Task: estimate the PET-OMat-S (machine-learned potential) result for BaCaZnTe3 (Cmcm).
Answer: lowest zone-center optical phonon frequency (negative if imaginary) 24.84 1/cm

Q: What does r2SCAN+D3(BJ) give for Ga4SeS3 (Cm)?
A: The lowest zone-center optical phonon frequency (negative if imaginary) is 70.44 1/cm.

Task: estimate the PET-MAD-S 1.6 (machine-learned potential) result for Si4GeC3 (P-43m) (+0.8% biaxial strain in the (001) plane).
Answer: lowest zone-center optical phonon frequency (negative if imaginary) 228.5 1/cm

Q: What does DFT (PBEsol) give for ZnHg4Se5 (I-4m2)?
A: The lowest zone-center optical phonon frequency (negative if imaginary) is 17.31 1/cm.

Q: What does DFT (PBEsol) give for GeSi3 (P2/m) ((010) biaxial strain, ε = -0.5%)?
A: The lowest zone-center optical phonon frequency (negative if imaginary) is 68.91 1/cm.

Q: What does DFT (LDA) give for Mg3P2 (P-3m1)?
A: The lowest zone-center optical phonon frequency (negative if imaginary) is 169.3 1/cm.

Q: What does DFT (PBEsol) give for Pb2Fe2OS2F2 (I4/mmm) (biaxially strained by -3% in the (001) plane, cell otherwise fixed)?
A: The lowest zone-center optical phonon frequency (negative if imaginary) is 52.32 1/cm.

Q: What does HSE06+D3(BJ) give for LaSc2F3At6 (Cm)?
A: The lowest zone-center optical phonon frequency (negative if imaginary) is 49.45 1/cm.

Q: What does hybrid DFT (HSE06) give for NbV2Ga3 (C2/m)?
A: The lowest zone-center optical phonon frequency (negative if imaginary) is 151.7 1/cm.

Task: estimate the PET-OMat-S (machine-learned potential) result for BaSr3Ga4In4 (Pm).
Answer: lowest zone-center optical phonon frequency (negative if imaginary) 53.23 1/cm

Task: estimate the GFN1-xTB (tight binding) result for B2PAs (Pmc2_1) ((001) biaxial strain, ε = +1.2%).
Answer: lowest zone-center optical phonon frequency (negative if imaginary) 129.1 1/cm

Q: What does PET-OMat-S (machine-learned potential) give for CdHg4Se3Te2 (Imm2)?
A: The lowest zone-center optical phonon frequency (negative if imaginary) is 18.62 1/cm.